Simulation summary

We ran r2SCAN shifted to the HSE06 gap on SmScGe2O7 in C2 (remark: 4f levels left out) and found that its direct absorption onset at α = 1 μm⁻¹ is 5.86 eV, its calculated absorption onset energy minus bandgap is 0.08 eV, its direct absorption onset at α = 10 μm⁻¹ is 6.73 eV, its direct absorption coefficient at 589 nm is 0.00 per μm and its ideal solar cell efficiency for a 0.5 μm thick absorber with direct absorption only is 0.0 %.
We ran r2SCAN+rVV10 shifted to the HSE06 gap on tetragonal Ba₃Sc₂O₅I₂ in I4/mmm, No. 139 and found that its direct absorption onset at α = 1 μm⁻¹ is 5.20 eV, its calculated absorption onset energy minus bandgap is 0.32 eV, its direct absorption onset at α = 10 μm⁻¹ is 5.64 eV, its direct absorption coefficient at 589 nm is 0.00 per μm and its ideal solar cell efficiency for a 0.5 μm thick absorber with direct absorption only is 0.0 %.
We ran r2SCAN shifted to the HSE06 gap + spin-orbit coupling on trigonal cesium lead magnesium bromide (Cs₃Pb₂MgBr₉) in P-3m1, No. 164 and found that its direct absorption onset at α = 1 μm⁻¹ is 2.91 eV, its calculated absorption onset energy minus bandgap is 0.23 eV, its direct absorption onset at α = 10 μm⁻¹ is 3.06 eV, its direct absorption coefficient at 589 nm is 0.00 per μm and its ideal solar cell efficiency for a 0.5 μm thick absorber with direct absorption only is 5.2 %.
When monoclinic KC₂N₃ (potassium dicyanamide) in P2₁/c, No. 14 is calculated with r2SCAN shifted to the HSE06 gap, the direct absorption onset at α = 1 μm⁻¹ is 5.09 eV, the calculated absorption onset energy minus bandgap is 0.08 eV, the direct absorption onset at α = 10 μm⁻¹ is 5.12 eV, the direct absorption coefficient at 589 nm is 0.00 per μm and the ideal solar cell efficiency for a 0.5 μm thick absorber with direct absorption only is 0.0 %.